Calculated properties

r²SCAN+rVV10 run on bixbyite-structure In2O3(111) fluorinated to 3.4 F per nm², ligand transfer F* + Si(CH3)4 → CH3* + SiF(CH3)3, which hands CH3 to a top In atom (originally bonded to 3 O and 3 F), A = 1.78 nm² per surface cell (remark: the reagent may bind far more strongly at the surface's O) finished: difference in zero-point energy between the transition state and the adsorbed state (TS minus adsorbed) = 0.00 eV, zero-point energy correction to the pre-reaction adsorption energy = 0 eV
rev-vdW-DF2 run on substitutional Ir at a lattice site 0.7 Å below the stepped Mo(321) surface finished: signed vertical distance of Ir above the clean slab's top atoms = -0.85 angstrom, Ir displacement from the ideal lattice site = 0.11 angstrom, nearest-neighbor Ir–Mo distance = 2.57 angstrom, Ir Bader charge = -1.11 e, largest atomic displacement in the host lattice = 0.08 angstrom